Computed values

2H-aluminum nitride, defect pair of a scandium dopant on an aluminum site and a vacant nitrogen site, charge +2, spin 1/2, about Cs symmetry, nucleus: Al with 4 N at 1.86 to 1.91 Å, 6.17 Å from the atom with the most spin, mean of 2 alike; HSE (remark: the isotropic part lacks core polarization); smallest-magnitude principal component of A(²⁷Al): 5.12 MHz; intermediate-magnitude principal component of A(²⁷Al): 5.18 MHz; aluminum-27 A-tensor principal value with the largest magnitude: 6.90 MHz
ordered Hf0.5Zr0.5O2 (Pc), defect pair of an aluminum dopant on a hafnium site and an yttrium dopant on a hafnium site, polar orthorhombic phase, Hf and Zr in alternate (001) planes, charge -1, spin 1/2, about C1 symmetry, nucleus: Al with 6 O at 1.90 to 2.01 Å, part of the defect, 1.9 Å from the atom with the most spin; HSE (remark: this charge is never the stable one; the isotropic part lacks core polarization); smallest-magnitude principal component of A(²⁷Al): -28.3 MHz; intermediate-magnitude principal component of A(²⁷Al): -30.9 MHz; aluminum-27 A-tensor principal value with the largest magnitude: -31.3 MHz
corundum (aluminum oxide), iridium dopant on an aluminum site, charge -3, spin 1/2, about C1 symmetry, nucleus: Al with 6 O at 1.89 to 2.08 Å, 2.56 Å from the atom with the most spin; HSE (remark: this charge is never the stable one; the isotropic part lacks core polarization); smallest-magnitude principal component of A(²⁷Al): 23.4 MHz; intermediate-magnitude principal component of A(²⁷Al): 23.6 MHz; aluminum-27 A-tensor principal value with the largest magnitude: 36.5 MHz
ferroelectric orthorhombic hafnia, defect pair of an aluminum dopant on a hafnium site and an aluminum dopant on a hafnium site, charge -1, spin 1/2, about C1 symmetry, nucleus: Al with 6 O at 1.86 to 2.03 Å, part of the defect, 1.86 Å from the atom with the most spin; HSE (remark: this charge is never the stable one; the electron may be partly the host's own; the isotropic part lacks core polarization); smallest-magnitude principal component of A(²⁷Al): -28.5 MHz; intermediate-magnitude principal component of A(²⁷Al): -32.4 MHz; aluminum-27 A-tensor principal value with the largest magnitude: -32.5 MHz
sinoite (disilicon dinitride oxide), defect pair of an aluminum dopant on a silicon site and a phosphorus dopant on a silicon site, charge +1, spin 1/2, about C1 symmetry, nucleus: Al with 1 O at 1.74 Å and 3 N at 1.79 to 1.92 Å, part of the defect, 1.92 Å from the atom with the most spin; HSE (remark: the isotropic part lacks core polarization); smallest-magnitude principal component of A(²⁷Al): -21.4 MHz; intermediate-magnitude principal component of A(²⁷Al): -23.1 MHz; aluminum-27 A-tensor principal value with the largest magnitude: -23.7 MHz